Computed values

Compound, Space group, Method, Result
Ca2YMg2, Cmmm, r2SCAN, yttrium site moment 0.17 Bohr magnetons
Zr5CoRu4, P4/mmm, r2SCAN, cobalt site moment 1.61 Bohr magnetons
EuFeTeO6, P-31c, r2SCAN+U, europium site moment 6.04 Bohr magnetons; iron site moment 3.99 Bohr magnetons; oxygen site moment 0.07 Bohr magnetons
Pd5Pt2, C2/m, r2SCAN, platinum site moment 0.50 Bohr magnetons
Ca2Ni3RhSn4, P-4m2, r2SCAN, rhodium site moment 0.13 Bohr magnetons
CsRbPuO3, C2/c, r2SCAN, plutonium site moment 3.33 Bohr magnetons
CoNiPt4, P4/mmm, r2SCAN, cobalt site moment 2.27 Bohr magnetons; nickel site moment 1.09 Bohr magnetons
TiNbVAl, F-43m, r2SCAN, titanium site moment -0.81 Bohr magnetons; niobium site moment -0.38 Bohr magnetons; vanadium site moment 2.10 Bohr magnetons
Ti2FeNi, Fm-3m, r2SCAN, titanium site moment -0.33 Bohr magnetons; iron site moment 1.59 Bohr magnetons; nickel site moment 0.52 Bohr magnetons
MnTaTe4, P2/m, r2SCAN+rVV10, manganese site moment 3.91 Bohr magnetons; tantalum site moment 0.33 Bohr magnetons
CsCoRhCl6, C2, r2SCAN+U+rVV10, cobalt site moment 2.67 Bohr magnetons
MnCo2, I4/mmm, r2SCAN, manganese site moment 3.42 Bohr magnetons; cobalt site moment 1.98 Bohr magnetons